Calculated properties

According to r2SCAN+rVV10, the (0001) surface of Cs2RbAu3As2 (R-3m) has a surface energy of 0.27 J/m2. At the GW (G0W0@HSE06) level, LiBaP3O9·3H2O (P-1) (start: HSE06) shows a calculated band gap of 9.69 eV.